Calculated properties

crystal & space group & method & calculated band gap [eV] \\
\hline
RuPd$_{5}$GeSi$_{2}$ & Amm2 & DFT-HSE06 & 0.00 \\